Computed values

We ran PBE+D3(BJ) on TiZrS2Se2 (P-3m1) (remark: doubtful) and found that its density of states within about 0.2 eV of the Fermi level is 0.237 states/eV per atom.
When CdZn3S3Se (P3m1) is calculated with DFT (PBEsol) (remark: without LO-TO splitting), the highest zone-center phonon is 337 cm-1.
When a free-standing 2D crystal of indium tribromide is calculated with DFT (PBE), the electron effective mass is 0.66 m_e.
When Ti₄TaSc (F4̄3m, cubic) is calculated with DFT (PBEsol) (remark: doubtful: it includes the strain energy of another functional's geometry), the formation energy is 0.28 eV/atom.